Simulation summary

| formula | system | functional | remark | quadrupole coupling C_Q of ¹⁷O [MHz] |
|---|---|---|---|---|
| amorphous InGaZnO4 of low density (4.75 g/cm³) | O atom (bonded to 1 In, 1 Ga and 1 Zn; 3.89 Å from the defect) at interstitial H (charge +1; as a hydroxyl; nearest metals Zn at 2.3 Å, Zn at 2.4 Å, In at 2.6 Å, Zn at 2.7 Å and Ga at 2.9 Å) | LAK on r²SCAN geometries | such values missed their lab check; a learned potential made the glass | -4.86 |